Computed values

monoclinic (P21/c) Hf0.5Zr0.5O2 with Co on 9.38% of the cation sites and compensating vacancies on 4.69% of the O sites (stress-free, one quasi-random Zr15Hf14Co3O61 cell) was studied in r²SCAN+rVV10, where its average effective coordination number of Co equals 5.7, its mean bond length around Co equals 2.116 angstrom, its average effective coordination number of Hf equals 6.5, its mean bond length around Hf equals 2.112 angstrom, its average effective coordination number of Zr equals 6.5 and its mean bond length around Zr equals 2.133 angstrom. Within r²SCAN+rVV10, cobalt-doped Hf0.5Zr0.5O2, antipolar orthorhombic phase (Pbca), 3.12% of cation sites doped, 1.56% of oxygen sites vacant as compensation (relaxed lattice parameters and positions (zero stress), one Zr16Hf15CoO63 SQS, no configurational averaging) is found to have an average effective coordination number of Co of 5.9, a mean bond length around Co of 2.137 angstrom, an average effective coordination number of Hf of 6.7, a mean bond length around Hf of 2.127 angstrom, an average effective coordination number of Zr of 6.8 and a mean bond length around Zr of 2.148 angstrom. Within r²SCAN+rVV10, the nonpolar orthorhombic Pbcn polymorph of HfO2 at an Co cation fraction of 9.38% and a compensating O-vacancy site fraction of 4.69% (relaxed lattice parameters and positions (zero stress), one Hf29Co3O61 SQS, no configurational averaging) is found to have an average effective coordination number of Co of 4.9, a mean bond length around Co of 2.041 angstrom, an average effective coordination number of Hf of 5.6, a mean bond length around Hf of 2.067 angstrom, an average effective coordination number of O of 2.9 and a mean bond length around O of 2.068 angstrom. Within r²SCAN+rVV10, polar orthorhombic (Pca21) HfO2 with Co on 3.12% of the cation sites and compensating vacancies on 1.56% of the O sites (stress-free, one quasi-random Hf31CoO63 cell) is found to have an average effective coordination number of Co of 5.6, a mean bond length around Co of 2.114 angstrom, an average effective coordination number of Hf of 6.7, a mean bond length around Hf of 2.128 angstrom, an average effective coordination number of O of 3.4 and a mean bond length around O of 2.127 angstrom. ZrO2:Co (9.38 cat%) in the monoclinic P21/c phase with compensating V_O on 4.69% of sites (relaxed lattice parameters and positions (zero stress), one Zr29Co3O61 SQS, no configurational averaging) was studied in r²SCAN+rVV10, where its average effective coordination number of Co equals 5.7, its mean bond length around Co equals 2.118 angstrom, its average effective coordination number of Zr equals 6.5, its mean bond length around Zr equals 2.130 angstrom, its average effective coordination number of O equals 3.4 and its mean bond length around O equals 2.131 angstrom.